V4AlSn (I422), on the lattice of Ta4AlSn
functional: MS1
average DOS within approximately ±0.2 eV of the Fermi level: 1.016 states/eV per atom

orthorhombic Mn₃Ga₂Si (No. 65), at the lattice parameters of Mn₃Al₂Si
functional: HSEsol
calculated band gap Eg: 0.00 eV

Pt7Al (Fm-3m), +3% uniaxial strain along [111]
functional: DFT (PBEsol)
energy relative to the unstrained structure: 9.488 meV per atom
uniaxial stress (tension positive): 7.040 GPa

rock salt yttrium monotelluride (No. 225)
functional: DFT (PBEsol)
elastic constant C44: 7.99 GPa
Poisson's ratio (Voigt–Reuss–Hill average): 0.338

Hf3PAs (Cmcm)
functional: DFT (PBEsol)
formation energy from the elements: -0.87 eV per atom

Au3VSSe3 (R3m)
functional: r2SCAN meta-GGA
atomic volume: 26.5 A^3/atom

tetragonal Fe₂Rh₈Zn₂SnPb₃ (No. 139), -1.6% uniaxial deformation along [001]
functional: r2SCAN meta-GGA
total magnetic moment per atom: 0.53 μB/atom

orthorhombic LiC₂N₃ (No. 63)
functional: r2SCAN meta-GGA
calculated band gap Eg: 4.41 eV

tetragonal Ru₂PtAl₃ (No. 123), P = 10 GPa
functional: PBEsol+SOC
average DOS within approximately ±0.2 eV of the Fermi level: 0.471 states/eV per atom

hexagonal Mn₅Si₃ (No. 193), (0001)-plane biaxial strain: -1%
functional: r2SCAN meta-GGA
(0001) out-of-plane strain: 0.624 %

FrCu3S2 (P-3m1)
functional: DFT (PBEsol)
elastic constant C13: 14.68 GPa
elastic constant C33: 21.67 GPa
elastic constant C44: 15.07 GPa
Poisson's ratio (Voigt–Reuss–Hill average): 0.291
polycrystalline P-wave velocity: 2.563 km s⁻¹
transverse acoustic velocity vT in polycrystalline form: 1.392 km s⁻¹

rhombohedral CdSn₃S₄ (No. 166), at the lattice parameters of CdSn₃Se₄
functional: r2SCAN meta-GGA
average distance from each atom to its closest neighbor: 2.954 Å
S-site bond length averaged over the 6 nearest neighbours: 2.973 Å

Ba2Pd2SeS3 (C2)
functional: r2SCAN meta-GGA
atomic volume: 26.6 A^3/atom

orthorhombic TiSn₃O₈ (No. 71)
functional: HSE06 hybrid DFT
atomic volume: 11.6 A^3/atom

hexagonal Ta₄SnC₂Se (No. 187), under uniaxial strain of +3% in the [1-100] direction, other dimensions fixed
functional: r2SCAN meta-GGA
calculated band gap Eg: 0.00 eV

monoclinic Zn₄PbGeO₈ (No. 12)
functional: vdW-DF3-opt1
calculated minimum direct band gap: 0.530 eV